DFT results

## InP (space group F-43m) doped with 6.1×10²⁰ cm⁻³ Sn occupying 3.12% of the P sublattice, ordered array of neutral impurities with -43m local symmetry, at the pure host's r2SCAN+rVV10 lattice parameters
r²SCAN results
remark: not checked against measurements
mean bond distance between the tin atom and its first neighbours: 2.710 Å
distance of Sn from the ideal lattice position: 0.00 Å
average distance from the original host atom to its nearest neighbors before substitution: 2.549 Å